Simulation summary

[hybrid DFT (HSE06)] GaAl2C (P63/mmc), (10-10) surface, 10.6 Å film: theoretical band gap = 0.0 eV
[GW (G0W0@r²SCAN)] MgAl2O4 (Cmcm), S substituting for O (next to 4 Al), 2.5% S: theoretical maximum gap around the Fermi energy = 7.395 eV, theoretical E_LUMO − E_HOMO = 7.395 eV
[PET-OMat-S (machine-learned potential)] ZrTiSe3Te (P3m1), Nb substituting for Ti, 1 in 4 (remark: doubtful: it includes the strain energy of another functional's geometry): substitutional energy = 1.0 eV
[DFT (r2SCAN)] NbGe (P213), (001) surface, 10.2 Å film: surface energy = 1.8 J/m²
[DFT (PBEsol)] ZrTi4NbN6 (P3m1), neutral nitrogen vacancy (site 4 of 6), calculated in a cell of 48 atoms (remark: doubtful: the cells may differ in a second way, such as a distortion that only some of them made, so their differences needn't come from the stated change): near-Fermi-level density of states (DOS, window half-width ≈ 0.4 eV) = 0.399 states/eV per atom
[DFT (LDA)] In3Ga5TeSe7 (P3m1), Al substituting for Ga (site 3 of 5), 1 in 15: theoretical E_LUMO − E_HOMO = 0.000 eV
[DFT (r2SCAN)] FeRu3Co2Ni2 (Fmm2): near-Fermi-level density of states (DOS, window half-width ≈ 0.4 eV) = 1.051 states/eV per atom, spin polarization near the Fermi level = -1.48 %, largest local magnetic moment (spin contribution) = 3.165 Bohr magnetons
[rMS-RPBEl] WP4 (C2/c), (0 0 1) face, 5.4 Å thick film (remark: doubtful: it includes the strain energy of another functional's geometry): surface energy = 1.0 J/m²
[MACE-MPA-0 (machine-learned potential)] PaP2 (P4/nmm), Y substituting for Pa, 1 in 8: substitutional energy = 0.2 eV
[hybrid DFT (HSE06)] In2Al3P3Sb2 (R3m), (11-20) surface, 8.3 Å film: theoretical band gap = 1.5 eV
[r²SCAN+D3(BJ)] LiIrF6 (R-3), sodium substituting for lithium, 1 in every 4 substituted (remark: doubtful: the run may have ended in a false, metastable or unconverged electronic or spin state): near-Fermi-level density of states (DOS, window half-width ≈ 0.4 eV) = 0.344 states/eV per atom, spin polarization near the Fermi level = -98.00 %
[r²SCAN+D3(BJ)] Sc4CP2 (Pbam), (010) surface, 5.2 Å film: workfunction = 3.0 eV
[r²SCAN+rVV10] BiIn3Se6 (P2_1/m), (0 1 0) face, 8.3 Å thick film: conduction band minimum below the vacuum level = 4.2 eV
[DFT (PBEsol)] CsNaPtAs2 (Cmcm): V/N = 27 Å3/atom
[rev-vdW-DF2] ordered W0.5Mo0.5Se0.5Te1.5 (Pm): near-Fermi-level density of states (DOS, window half-width ≈ 0.4 eV) = 0.318 states/eV per atom
[hybrid DFT (HSE06)] ZnAl2Se3Te (P1), silver substituting for zinc, 1 in every 5 substituted: a-axis lattice constant = 5.752 Å, b lattice parameter = 5.777 Å, c lattice constant = 6.757 Å, mean dopant-site bond length (CN = 4) = 2.663 Å, volume change per atom = 0.888 %